r2SCAN on r2SCAN+rVV10 geometries run on a-Al2O3 (7.2 OH/nm²), surface O atom (bonded to H and 2 Al; donating an H bond to O; 3.4 Å below the adsorbate-free surface's top heavy atom) beside intact adsorbed Ta(NMe2)5, adsorbed at an areal density of 0.45/nm² (remark: one small patch, and a learned potential made the glass; the surface is metastable, as it has a lower form; partly dissociated, with a bond stretched by over 18%; at best metastable, as a reacted form is lower; a bond of the surface opens) finished: initial-state Bader charge of O (no core hole) = -1.54 e, final-state partial charge on O from Bader analysis, including the charge of the core hole = -0.91 e
DFT-r2SCAN run on gallium mononitride (GaN) in No. 186, Ga-site Cd at a full basal ⟨a⟩ screw dislocation, Burgers vector 1/3⟨11-20⟩, line along ⟨11-20⟩, core structure: shuffle set, in the middle of a six-membered ring, one defect per 12.7 Å of line finished: d_NN(Cd), bulk, q = -1 = 2.18 Å, Löwdin charge of Cd in the bulk, charge state -1 = 1.54 e
r2SCAN+rVV10 run on adsorbate-free α-quartz SiO2(0001) terminated by siloxane bridges, etch step (*O)2SiF2 + HF(g) + NH3(g) → (*O)SiF3 + *OH + NH3(g) (HF breaking the Si-O back bond, with NH3 as the proton's relay; once the site has reacted with 2 HF), 1.44 nm² supercell (remark: the saddle covers only a later part of the step; charges from the smooth valence density) finished: transition-state Bader charge q of the reacting silicon atom = 3.28 e, transition-state Bader charge q of the reacting oxygen atom = -1.51 e, transition-state Bader charge q of the reacting fluorine atom = -0.84 e, transition-state Bader charge q of the reacting nitrogen atom = -1.24 e
DD-r2SCAN run on diamond (carbon), substitutional vanadium dopant, total spin moment of 1 μB in the 0 charge state and 2 μB in the -1 charge state (remark: such values missed their lab check) finished: PL FWHM (0 K, electron capture, initial charge 0) = 0.17 eV, emission linewidth at 0 K for hole capture by the -1 charge state = 0.16 eV